Simulation summary

[DFT (PBEsol)] Zn3V2O8 in No. 2: lowest optical phonon at the zone centre (negative if imaginary) = 61.68 cm⁻¹
[SevenNet-0 (machine-learned potential)] Ag2ZnPbSe4 in No. 82, lattice fixed to that of Ag2ZnPbS4: lowest optical phonon at the zone centre (negative if imaginary) = -46.98 cm⁻¹